Calculated properties

Formula	Symmetry	System	Method	Remark	Result
PdN2O6	P21/c	sheet, 2 layers	r²SCAN+rVV10	doubtful	height between the outermost atoms 8.808 Å; mean spacing of the layers 4.499 Å
Al₂Co₃Cu	P4mm	-	DFT (r2SCAN)	-	calculated band gap 0.00 eV